## the reaction HCOOH* → HCOO* + H* on Ru(0001) precovered with 11.8 F per nm², 1.02 nm² cell
optB88-vdW//rev-vdW-DF2 results
remark: the same calculation in rev-vdW-DF2 missed its lab check on clean surfaces' barriers
E<sub>a</sub> from the adsorbed reactant: 1.82 eV
activation energy of the reverse reaction from the separately adsorbed products: 0.72 eV
saddle-point energy with respect to the gaseous reactant: 0.40 eV
coverage-induced shift of the transition-state energy from its clean-surface value, both relative to the gas phase: 0.94 eV